Compound; Theory; Remark; Result
orthorhombic Gd3NbO7(111)/orthorhombic SiS2(110); r2SCAN+rVV10; -; "work of separation W_sep 0.67 J m-2; minimum interfacial distance 1.63 Å; interface dipole -1.10 eV"
Pd(001)/NaCl(110) (rock salt structure) stack; r2SCAN+rVV10; this method failed a lab check: a work of adhesion's change between two substrates; "work of separation W_sep 0.74 J m-2; work of adhesion W_ad (at most 2γ_metal) 0.74 J m-2; wetting angle 130 degrees"